Calculated properties

At the BEEF-vdW level, La8Ir5Ni (I-4) shows an electronic DOS in a window of about ±0.4 eV centered on the Fermi energy of 0.569 states/eV per atom. According to PBEsol, a (001)-oriented surface of Br₃INa (P1̄, no. 2) (16.1 Å thin film) has an average nearest-neighbour interatomic distance of 2.684 Å, a separation of the film's two opposite outermost atomic planes of 15.79 Å and a closest atom–atom distance of 2.481 Å. At the HSE12s+SOC level, a two-dimensional crystal of AgBrCl (P2₁/m, no. 11) (1-layer) shows a computed energy gap of 0.00 eV. At the PBEsol level, a (100)-oriented surface of B19 NbPt (9.2 Å thin film) shows an electronic DOS in a window of about ±0.2 eV centered on the Fermi energy of 1.027 states/eV per atom. According to PBEsol, a (100)-oriented surface of Cd₄STe₄Zn (Imm2, no. 44) (4.4 Å thin film) has an ionization potential (IP) of 5.26 eV. At the vdW-DF-cx level, the (100) surface of CaScSb (I4/mmm) (6.7 Å film) shows an electronic DOS in a window of about ±0.2 eV centered on the Fermi energy of 1.064 states/eV per atom. At the HSE06 level, Sn₂SrTe₃ (Pmc2₁, no. 26) shows a computed largest Eg near the Fermi energy of 0.913 eV and a computed gap between the highest occupied and lowest unoccupied levels of 0.913 eV. At the PBEsol level, neutral Vac_{Se} in PdSe (R3m, no. 160) (30-atom host supercell, Se-rich regime) shows a formation enthalpy of 1.73 eV. At the HSE06 level, a film with its surfaces parallel to the (101) planes of BiF₂Sr₂ (around 8 Å in thickness, indices relative to the ordered structure's axes, outermost F exchanged for H) (remark: doubtful: this k-mesh is coarse for a metal) shows a work function Φ of 2.10 eV. According to HSE06, Se_{Te} in WC-type TeZr (1 of 18 replaced) has a ΔE_sub of -0.66 eV. According to HSE06, P substituting for Se (site 2 of 3) in TiMoSe3Te (P3m1) (1 in 12) has an electronic DOS in a window of about ±0.4 eV centered on the Fermi energy of 0.270 states/eV per atom. At the PBEsol level, CoSi₂Ta₂ (Immm, no. 71) (remark: doubtful: it relaxed to a cell whose proportions differ from the given one's by over 8%) shows an electronic DOS in a window of about ±0.4 eV centered on the Fermi energy of 0.568 states/eV per atom, a modulus of rigidity (Hill average) of 142.3 GPa, a Young's modulus (Voigt–Reuss–Hill average) of 356.0 GPa, a Poisson's ratio from the Hill-averaged bulk and shear moduli of 0.251, a polycrystalline P-wave velocity of 6.088 km s⁻¹ and a polycrystalline shear wave velocity of 3.511 km s⁻¹. At the HSE06 level, a (100)-oriented surface of MnNi₂Zn (I4/mmm, no. 139) (7.5 Å thin film) (remark: doubtful: the cells may be in different spin or electronic states, so their differences needn't come from the stated change) shows an electronic DOS in a window of about ±0.2 eV centered on the Fermi energy of 0.309 states/eV per atom and a spin polarization near EF of 7.85 %. According to MVS, AgIn₂NaS₆Zn₂ (Pm, no. 6) has a harmonic average of the effective mass of holes over crystal directions of 0.788 m₀. According to rVV10, a sheet of HfSe3 (P21/m) (3 layers) has a conduction band minimum below the vacuum level of 5.27 eV. At the r2SCAN level, Ge₂Si (P1, no. 1) shows a lattice constant a of 3.937 Å, a lattice constant b of 6.503 Å and a c of 10.40 Å. At the HSE06 level, a (010)-oriented surface of AlO₆ScY₂ (P2₁/c, no. 14) (8.3 Å thin film) shows a conduction band minimum below the vacuum level of 2.13 eV. At the HSE06 level, a (110)-oriented surface of AuLa₃Zn₂ (P4/mmm, no. 123) (7.9 Å thin film) (remark: doubtful: it includes the strain energy of another functional's geometry) shows a specific surface energy of 0.86 J m-2. According to r2SCAN, BeCdS₄Zn₂ (Cm, no. 8) has a lattice constant a of 25.23 Å, a lattice constant b of 3.789 Å and a c of 6.596 Å. According to PET-MAD-S 1.6 (machine-learned potential), P_{As} (4-fold site) in As₂IrLaRh (Cmme, no. 67) (1 of 12 replaced) has a ΔE_sub of -0.69 eV. At the r2SCAN level, a film with its surfaces parallel to the (110) planes of CuIrTi₄ (~8 Å thick, outermost Cu replaced by Ag) shows an electronic DOS in a window of about ±0.2 eV centered on the Fermi energy of 0.832 states/eV per atom, a spin polarization near EF of 9.64 % and a largest atomic spin magnetic moment of 1.115 μ_B. At the r2SCAN+SOC level, Ag₃Al₂La (P6/mmm, no. 191) shows an electronic DOS in a window of about ±0.4 eV centered on the Fermi energy of 0.531 states/eV per atom. At the PET-OMat-S+D3(BJ) (machine-learned potential) level, neutral Vac_{H} (site 1 of 2) in H₄O₄P₂Zn (Pmma, no. 51) (44-atom cell, chemical potentials of the pure elements) shows a formation enthalpy of 1.69 eV. At the LDA level, HfS3 (P21/m) shows a computed largest Eg near the Fermi energy of 0.916 eV and a computed gap between the highest occupied and lowest unoccupied levels of 0.916 eV. Measurements on HfS3 (P21/m) find an optical gap of 2.8 eV (ZrSe3 type, optical absorption).